First-principles data

## STeTi (P3m1, trigonal), atomically thin sheet, layer count 2
PBE+D3(BJ) results
mean distance to the nearest neighbour: 2.523 Å
height between the outermost atoms: 9.303 Å
mean spacing of the layers: 6.136 Å